Within r²SCAN+rVV10, the etch step (*O)Si(OH)3 + H2O(g) → *OH + Si(OH)4(g) (H2O breaking the last Si-O back bond; once the site has reacted with 1 H2O) on OH-terminated α-quartz SiO2(0001) (geminal silanols, 9.7 OH/nm²) (simulation cell of 1.44 nm²) is found to have a length of the new O-H bond in the product of 0.97 Å.